Calculated properties

## thallium tin sulfide (Tl$_{2}$Sn$_{2}$S$_{5}$) in C2/c, monoclinic
r²SCAN+rVV10 results
electron effective mass: 0.85 m_e

## Am$_{2}$O(PO$_{4}$)$_{2}$ in Cmce, orthorhombic
r²SCAN results
field gradient Vzz (P): 1.96 ×10²¹ V/m²
field gradient's asymmetry (P): 0.60

## TiAsSe in Immm, orthorhombic
r²SCAN results
sunlight absorbed by an opaque piece: 48 %
daylight through a 10 nm film: 22 %
width of hyperbolic range: 0.00 eV
mean interband ε2 from 800 to 2500 nm: 21

## NiRhP in P4/nmm
HSE results
calculated band gap: 0.00 eV